Simulation summary

crystal; space group; system; method; surface energy [J/m2]
barium zirconium oxide (BaZrO3); No. 74; (001)-oriented surface, terminated by a half-occupied layer of O over BaZrO; r2SCAN; 1.37